1. Sn2Nb2O5 (P21/c): r2SCAN+rVV10 formation energy from the elements -2.19 eV per atom
2. Si2Sb2Te (P3m1): r2SCAN+rVV10 formation energy from the elements 0.04 eV per atom